Crystal; Symmetry; Case; Method; Remark; Result
Lu2YLaO6; Pm, monoclinic; ε_[100] = -1%, uniaxial; r2SCAN; doubtful: the result may have an error that comes from the set-up or the analysis; longest distance from Lu to its first shell of neighbours 2.542 Å
YLuO3; P3m1, trigonal; ε_[11-20] = +1%, uniaxial; PBEsol; doubtful; longest distance from Lu to its first shell of neighbours 2.213 Å
LaLuTe6; Amm2, orthorhombic; ε_[100] = +1.2%, uniaxial; PBE+D3(BJ); -; "longest distance from Lu to its first shell of neighbours 3.272 Å; mean transverse strain -0.451 %"
LuAP; R3c, rhombohedral; -; PBEsol; doubtful; longest distance from Lu to its first shell of neighbours 2.396 Å